compound	symmetry	system	method	distance from the F atom to its nearest neighbour, La (charge +1) [Å]	displacement of the F atom from the lattice site (charge +1) [Å]
hexagonal La2O3	P-3m1	F on O's site, on the 1a site with 6 La + 6 O neighbours at a mean 2.94 Å	DFT (r2SCAN)	2.80	0.01